Task: estimate the r2SCAN+U+rVV10 result for KCaMnCl6 (space group C2/c, monoclinic).
Answer: field gradient Vzz (K) -1.31 ×10²¹ V/m², field gradient's asymmetry (K) 0.26, quadrupole coupling size (K) 1.90 MHz, highest NQR line (K) 0.963 MHz, field gradient Vzz (Ca) 1.93 ×10²¹ V/m² and field gradient's asymmetry (Ca) 0.33

Task: estimate the r2SCAN result for Sr2Au6Si (space group Fm-3m, cubic).
Answer: plasma frequency 5.99 eV, rms Fermi velocity 9.79 ×10⁵ m/s and resistivity times mean free path 14.2 ×10⁻¹⁶ Ω m²

Task: estimate the r2SCAN result for Ba2NiRhIn6 (space group R-3m, rhombohedral).
Answer: shear modulus 30.2 GPa, Young's modulus 77.6 GPa, Poisson ratio 0.28, density 6.98 g/cm³, hydrostatic bulk modulus 59.7 GPa and universal anisotropy index 1.3

Q: What does r2SCAN+U give for Mn2(PO4)3 (space group R-3, rhombohedral)?
A: The log moment slope with log volume is 0.18 and the hydrostatic bulk modulus is 74.5 GPa.

Q: What does r2SCAN+rVV10 give for C12H14CdCl4N2 (space group P2_1/c, monoclinic)?
A: The mean Bader charge (N) is -1.19 e, the mean Bader charge (H) is 0.25 e, the mean Bader charge (Cd) is 1.22 e, the mean Bader charge (C) is 0.03 e and the mean Bader charge (Cl) is -0.70 e.

Q: What does HSE06 give for magnesium hexafluoroarsenate (space group P-1, triclinic)?
A: The calculated band gap is 7.7 eV.

Q: What does r2SCAN give for lutetium molybdate (space group C2/c, monoclinic)?
A: The shear modulus is 38.9 GPa, the Young's modulus is 101 GPa, the Poisson ratio is 0.30, the density is 6.29 g/cm³, the hydrostatic bulk modulus is 84.1 GPa and the universal anisotropy index is 0.42.

Q: What does r2SCAN give for Nb6GaAl (space group Pm-3)?
A: The nearest neighbours (Nb–Nb) is 2.56 Å, the nearest neighbours (Nb–Al) is 2.88 Å and the nearest neighbours (Nb–Ga) is 2.90 Å.

Q: What does r2SCAN give for LaPd3Zn9 (space group C2/m, monoclinic)?
A: The volume is 16 Å³/atom.

Task: estimate the r2SCAN result for La4PtO7 (space group C2/m, monoclinic).
Answer: volume 16 Å³/atom

Task: estimate the r2SCAN result for Mg4VN4 (space group P-1, triclinic).
Answer: mean Bader basin volume (Mg) 5.5 Å³, mean Bader basin volume (V) 8.2 Å³ and mean Bader basin volume (N) 18.4 Å³

Task: estimate the r2SCAN result for HfAuIn2 (space group P4/mmm, tetragonal).
Answer: mean Bader charge (Hf) 1.39 e, mean Bader charge (Au) -1.21 e and mean Bader charge (In) -0.09 e

Task: estimate the r2SCAN result for Cu4Ge (space group Imma, orthorhombic).
Answer: resistivity times mean free path along worst axis 11.8 ×10⁻¹⁶ Ω m²

Task: estimate the r2SCAN result for Ti8MnPd3 (space group P4/mmm, tetragonal).
Answer: states at the Fermi level 0.81 per eV per atom

Task: estimate the r2SCAN result for Sc6IrIn5 (space group Immm, orthorhombic).
Answer: calculated band gap with spin-orbit coupling 0.00 eV

Task: estimate the r2SCAN shifted to the HSE06 gap result for La4O4Se2S (space group Amm2, orthorhombic).
Answer: refractive index at long wavelengths 2.49, electronic permittivity 6.20, refractive index at 589 nm 2.79, birefringence at long wavelengths 0.746, birefringence at 589 nm 1.283 and onset of direct absorption at 1 per μm 2.65 eV